First-principles data

Task: estimate the r²SCAN with semicore states result for an In atom (bonded to 5 O at 2.07 to 2.23 Å) (the higher in coupling of 2 such) in amorphous In-Zn-O with In:Zn = 2:1 (pristine structure from quench run 5) (remark: such values missed their lab check, which had only other elements; a learned potential made the glass).
Answer: ¹¹⁵In quadrupolar coupling constant C_Q -233 MHz

Task: estimate the HSE06-D3(BJ)//r²SCAN+rVV10 result for the reaction PH2C(CH3)3(g) → PHC(CH3)3* + H* (dissociative adsorption) at the two atoms of one dimer (bare As and bare As) on clean InAs(001) beta2(2x4) (top-dimer site, 2.96 nm² simulation cell) (remark: not checked against measurements).
Answer: energy change on going from the separated reactants to the product -0.54 eV

Task: estimate the B3LYP-D4/C-PCM result for the second intermediate in the aqueous cleavage of the Ge-Ge bond of Ge(OH)3-GeH3 (a cluster model of germanium) by F⁻ with NH4⁺ (3 further explicit waters, etchant at 1 mol/L, its parts already together, associative path; at this point: with the bond broken and a new group on the center).
Answer: interatomic distance r(Ge-Ge) for the bond to the departing group 4.277 angstrom, length of the new Ge-F bond 1.759 angstrom and ∠(new ligand–central atom–leaving group) 141 degrees

Q: What does HSE06-D3(BJ)//r²SCAN+rVV10 with a ωB97M-V cluster correction give for the reaction N-H* + SiMe2Cl2 → N-SiMe2Cl* + HCl (first ligand exchange) on (0001) face of β-Si3N4 bearing 6.0 NH2 and 6.0 NH per 100 Å² (cell area 1.50 nm²) (remark: not checked against measurements)?
A: The adsorption energy E_ads of the reactant (negative = exothermic) is -0.50 eV.

Task: estimate the DFT-r2SCAN result for an In atom (bonded to 5 O; to 6 O without the defect; 2.62 Å from the defect) at an O vacancy holding one H (charge +1; as H on metal; the missing O was bonded to 1 In and 2 Ga; nearest metals Ga at 1.8 Å, Ga at 2.0 Å, In at 2.6 Å, In at 3.3 Å and In at 3.3 Å) in amorphous In-Ga oxide (In:Ga = 2:1) (remark: not checked against measurements; a learned potential made the glass; without the cell's charged background, about 0.2 eV higher per unit of positive charge; with the core hole its sign may differ).
Answer: In 1s binding energy shift without final-state effects, relative to the In average in the defect-free film 0.37 eV and In 1s binding energy shift in the initial-state approximation, relative to the same atom without the defect 0.01 eV

Q: What does HSE06 + one-dimensional multiphonon theory give for Ru on Ti's site in tetragonal SrTiO3 (I4/mcm) (net spin 2 μB at charge +2 and 3 μB at charge +1) (remark: the carrier changes its orbital on the way; depends on the cell's size; may include a distortion of the host itself; from an extrapolated curve; such values missed their lab check badly, and real capture can be far faster)?
A: The hole-capture cross section of the +1 charge state at 300 K, direct multiphonon process is 7.6e-17 cm², the hole-capture cross section of the +1 charge state at 150 K, direct multiphonon process is 8.7e-17 cm², the hole-capture cross section of the +1 charge state at 450 K, direct multiphonon process is 7.2e-17 cm², the hole trapping coefficient at 300 K via direct multiphonon emission, trap charge state +1 prior to capture is 5e-10 cm³/s and the apparent activation energy Eσ for hole capture at charge +1, from the cross-section near 300 K is 0.00 eV.

Task: estimate the r²SCAN on HSE06 geometries result for Rh in an interstitial position in wurtzite GaN (No. 186) (charge 0, spin 1/2, about C1 symmetry, nucleus: Ga with 4 N at 1.89 to 2.12 Å and 1 Rh at 2.30 Å, 2.3 Å from the atom with the most spin) (remark: the isotropic part lacks core polarization; in a test radical the isotropic part was over 25% off the all-electron value).
Answer: gallium-69 contact hyperfine constant -61.5 MHz and ⁶⁹Ga anisotropic hyperfine parameter b (A∥ = a + 2b) 4.53 MHz

Q: What does LAK on r²SCAN geometries give for an O atom (bonded to 2 In and 1 Ga; 2.77 Å from the defect) at an O vacancy with one H 2.1 Å away (charge -1; as H on metal; the missing O was bonded to 1 In and 2 Ga; the metals nearest to the vacant site are Ga at 1.4 Å, In at 1.7 Å, Ga at 2.5 Å, Ga at 3.4 Å and Ga at 3.4 Å) in amorphous In-Ga-O with In:Ga = 1:1 (remark: such values missed their lab check; a learned potential made the glass; the structure isn't a minimum in HSE06; metals trap two of the electrons, and in HSE06 such forms are almost never as stable as charge +1)?
A: The ¹⁷O quadrupole coupling constant (C_Q) is 5.94 MHz.

Task: estimate the HSE06 on r²SCAN geometries result for an O atom (bonded to 1 Ga and 3 Zn; 3.43 Å from the defect) at interstitial H (charge -1; as a hydroxyl; nearest metals Ga at 2.3 Å, Zn at 2.3 Å, Zn at 2.6 Å, Zn at 2.7 Å and Zn at 2.8 Å) in In-Ga-Zn oxide (amorphous, 1:3:6 metal atomic ratio) (remark: such values missed their lab check; a learned potential made the glass; metals trap two of the electrons, and in HSE06 such forms are almost never as stable as charge +1).
Answer: ¹⁷O quadrupole coupling constant (C_Q) 2.61 MHz

Q: What does DFT-PBEsol give for Ta-doped Σ9 (114)[1-10] symmetric tilt grain boundary in bcc W (one solute per 0.85 nm² of boundary area) (remark: only its sign in r2SCAN was checked against measurements)?
A: The Rice-Wang change in cleavage work per impurity atom (negative when embrittling), impurity at its minimum-energy site on either cleaved surface is 0.37 eV.

Task: estimate the PBEsol ΔSCF on r²SCAN+rVV10 geometries result for a surface Hf atom (bonded to 4 O and 3 H, and to B of the adsorbate; 0.8 Å below the adsorbate-free surface's top heavy atom) beside reacted B2H6 (split into BH2 (on Hf and O) and BH4 (on Hf)) on clean (001) face of HfO2 in the monoclinic phase (coverage 0.95 × 10¹⁴ cm⁻²) (remark: its lab check passed, but had no case like this; the surface is metastable, as it has a lower form; other products may be lower; less sure for a transition metal in a compound).
Answer: Hf 4f7/2 binding energy shift relative to the substrate peak -0.14 eV

Q: What does rev-vdW-DF2 give for the band of the rock of CH2 bonded to two C (mixed with the rock of CH3 bonded to C; one mode per cell) at the reacting site after the step O-H* + Ru(EtCp)2 → O-Ru(EtCp)* + EtCpH on hydroxylated α-Al2O3(0001) (15.3 bridging OH/nm²) (1.4 nm² surface cell) (remark: such values missed their lab check in r2SCAN+rVV10; the product may have lower forms)?
A: The vibrational frequency in the harmonic approximation is 766 cm^-1.